First-principles data

PET-MAD-S 1.6 (machine-learned potential) gives AgCuHgSiS4 [I-4, no. 82] a C44 of 28.95 GPa, a Hill-averaged Poisson ratio of 0.356, a polycrystalline longitudinal elastic wave velocity vl of 4.239 km/s, a polycrystalline transverse sound velocity of 2.004 km/s and a Debye temperature derived from elastic moduli of 244.3 K.